orthorhombic KRbAsOF₅ (Imm2, #44) | r²SCAN | Debye temperature from elastic constants 212.8 K
orthorhombic Sn₂SSe₂Te (Imm2, #44) | GGA-PBEsol | Debye temperature from elastic constants 197.1 K
triclinic MgGaAlSe₂STe (P1, #1) | HSE06 | Debye temperature from elastic constants 252.4 K
orthorhombic In₂AlN₂As (Imm2, #44) | SevenNet-0 (machine-learned potential) | Debye temperature from elastic constants 281.8 K
monoclinic HfZrMoO₆ (Cm, #8) | MACE-MPA-0+D3(BJ) (machine-learned potential) | Debye temperature from elastic constants 509.4 K
orthorhombic Cu₂ZnPbS₄ (Pmn2₁, #31) | PET-OMAD-S (machine-learned potential) | Debye temperature from elastic constants 249.0 K
AgCuGa2Te2Se2 (C2) | HSE06 | Debye temperature from elastic constants 223.9 K
monoclinic Pb₄SSe₃ (C2/m, #12) | GGA-PBEsol | Debye temperature from elastic constants 211.4 K
rhombohedral BaAu₂Sn (R-3m, #166) | GGA-PBEsol | Debye temperature from elastic constants 152.4 K
orthorhombic In₂BiSe₂S₂ (Imma, #74) | SevenNet-0 (machine-learned potential) | Debye temperature from elastic constants 140.3 K
orthorhombic MgCu₂SiS₂Te₂ (Fmm2, #42) | GGA-PBEsol | Debye temperature from elastic constants 267.0 K | hole conductivity effective mass (directional harmonic mean) 0.433 m_0
Mg6STe3Se2 (C2/m) | HSE06 | Debye temperature from elastic constants 337.3 K
orthorhombic Ir₂PbGe (Pmc2₁, #26) | PET-OMAD-S (machine-learned potential) | Debye temperature from elastic constants 225.5 K
YLuSb2O8 (C2) | SevenNet-0 (machine-learned potential) | Debye temperature from elastic constants 460.9 K
monoclinic Zn₃CoF₈ (C2/m, #12) | MACE-MPA-0 (machine-learned potential) | Debye temperature from elastic constants 418.3 K
orthorhombic WMo₂Si₆ (Fmmm, #69) | GGA-PBEsol | Debye temperature from elastic constants 701.4 K
orthorhombic MgAlGaO₄ (Imma, #74) | r²SCAN | Debye temperature from elastic constants 720.3 K
monoclinic Pd₆AuSb₂ (C2/m, #12) | GGA-PBEsol | Debye temperature from elastic constants 189.0 K
ZnCdHgO3 (C2/m) | GGA-PBEsol | Debye temperature from elastic constants 200.0 K
rhombohedral BaIrIn₂ (R3m, #160) | GGA-PBEsol | Debye temperature from elastic constants 180.4 K
monoclinic Cs₃Tl₂GaO₆ (C2/m, #12) | GGA-PBEsol | Debye temperature from elastic constants 256.5 K
orthorhombic Mg₂LaPd (Cmcm, #63) | GGA-PBEsol | Debye temperature from elastic constants 260.2 K
GaAl3N2P2 (Cm) | PET-OMAD-S (machine-learned potential) | Debye temperature from elastic constants 559.4 K
triclinic KGeTe₃ (P-1, #2) | GGA-PBEsol | Debye temperature from elastic constants 122.5 K